First-principles data

compound; system; theory; remark; log10 of the net rate per site in s⁻¹ at 150 °C, ignoring competing reactions; log10 of the net rate per site in s⁻¹ at 250 °C, ignoring competing reactions; log10 of the net rate per site in s⁻¹ at 350 °C, ignoring competing reactions
non-crystalline SiO2 with 4.1 surface OH groups per square nanometer; "reaction [C2H3O2]* + HfCl4 → Cl* + [C2H3O2]HfCl3 at a full inhibitor layer of acetic acid (bound by AcOH + OH* → C2H3O2* + H2O; 3.4 per nm²), 1.45 nm² supercell, gas pressure 10 Pa"; transition-state theory on ωB97M-V//r²SCAN+rVV10; "not checked against measurements; an unconfirmed saddle; one patch of a glass that a learned potential made; the separated products may be too high; the slab has a lower form; with estimated vibrations"; -1.3; 1.3; 1.3